Simulation summary

Calculations on trimethylgallium adsorbed on amorphous Al₂O₃ with 7.2 OH/nm² (lateral cell area 1.11 nm², under 10 Pa of gas) with transition-state theory on ωB97M-V//r2SCAN+rVV10 (remark: not checked against measurements; includes a surface proton's move; one patch of a glass that a learned potential made; the slab has a lower form) yield a base-10 logarithm of the equilibrium fractional coverage of the intact adsorbate at 250 °C, without reactions of -2.4.
Calculations on MoO2Cl2 adsorbed on a full inhibitor layer of butylamine (bound by BuNH2 → C4H11N*; 1.7 per nm²) on amorphous Si₃N₄, surface groups: 4.3 NH₂/nm² + 4.3 NH/nm² (lateral cell area 1.16 nm², under 10 Pa of gas) with transition-state theory on HSE06-D3(BJ)//r2SCAN+rVV10 (remark: not checked against measurements; one patch of a glass that a learned potential made; the slab has a lower form; with estimated vibrations) yield a base-10 logarithm of the equilibrium fractional coverage of the intact adsorbate at 400 °C, without reactions of 0.0.
Calculations on RuO4 adsorbed on a full inhibitor layer of methanesulfonic acid (bound by MeSO3H → CH3SO3* + ½ H2; 5.7 per nm²) on Ru(0001) (clean surface) (lateral cell area 1.57 nm², under 10 Pa of gas) with transition-state theory on optB88-vdW//r2SCAN+rVV10 (remark: not checked against measurements; each molecule is taken to wait as the bound ion; the adsorbed precursor is ionized, so this holds only at about one per cell; with estimated vibrations) yield a base-10 logarithm of the equilibrium fractional coverage of the intact adsorbate at 250 °C, without reactions of 0.0.
Calculations on tetrakis(tert-butoxo)hafnium adsorbed on a full inhibitor layer of acetic acid (bound by AcOH → C2H3O2* + ½ H2; 6.7 per nm²) on Cu(111) (clean surface) (lateral cell area 1.48 nm², under 10 Pa of gas) with transition-state theory on rev-vdW-DF2//r2SCAN+rVV10 (remark: not checked against measurements; with estimated vibrations) yield a base-10 logarithm of the equilibrium fractional coverage of the intact adsorbate at 250 °C, without reactions of -12.3.
With transition-state theory on rev-vdW-DF2//r2SCAN+rVV10, we obtain for TiCl4 adsorbed on a full inhibitor layer of butanethiol (bound by BuSH → C4H9S* + ½ H2; 5.6 per nm²) on TiN(100) (clean surface) (lateral cell area 1.78 nm², under 10 Pa of gas) (remark: not checked against measurements; the reference layer relaxed to a lower form; with estimated vibrations) a base-10 logarithm of the equilibrium fractional coverage of the intact adsorbate at 250 °C, without reactions of -9.8.
With transition-state theory on r2SCAN+rVV10, we obtain for MoCl5 adsorbed on a full inhibitor layer of butanethiol (bound by BuSH + OH* → C4H9S* + H2O; 2.7 per nm²), less one molecule per cell, on amorphous TiO₂ with 4.1 OH/nm² (lateral cell area 1.46 nm², under 10 Pa of gas) (remark: not checked against measurements; one patch of a glass that a learned potential made; with estimated vibrations) a base-10 logarithm of the equilibrium fractional coverage of the intact adsorbate at 400 °C, without reactions of -1.5.
Calculations on imidazole adsorbed on methyl-terminated amorphous SiO₂ with residual OH (2.8 Si-CH₃ and 1.4 OH per nm²), a model of SiOCH (lateral cell area 1.45 nm², under 10 Pa of gas) with transition-state theory on r2SCAN+rVV10 (remark: not checked against measurements; one patch of a glass that a learned potential made; the slab may have a lower form) yield a base-10 logarithm of the equilibrium fractional coverage of the intact adsorbate at 250 °C, without reactions of -3.6.
Calculations on TaCl5 adsorbed on a full inhibitor layer of (dimethylamino)trimethylsilane (bound by SiMe3(NMe2) → SiC5H14N* + ½ H2; 2.0 per nm²) on W(110) (clean surface) (lateral cell area 1.48 nm², under 10 Pa of gas) with transition-state theory on r2SCAN+rVV10 (remark: not checked against measurements; it binds more strongly between the inhibitors; with estimated vibrations) yield a base-10 logarithm of the equilibrium fractional coverage of the intact adsorbate at 400 °C, without reactions of -8.0.